Calculated properties

rev-vdW-DF2 gives the reaction Ru(EtCp)(dmpd)* + O* → Ru(dmpd)* + cyclo[C(CH2CH3)(O)CHCHCHCH]* on Ru(0001) (dmpd: 2,4-dimethylpentadienyl) (remark: this method missed its lab check; an adsorbed state has a lower form, perhaps behind a barrier; a lower path, on which other bonds change too, may exist; a lower minimum lies just before the saddle; only an estimate, as no saddle converged) an activation energy relative to the separately adsorbed reactants of 2.44 eV. rev-vdW-DF2 gives HCOOH* + F* -> HCOO* + HF* on Mo (321) (remark: this method missed its lab check) an activation energy relative to the separately adsorbed reactants of 0.74 eV.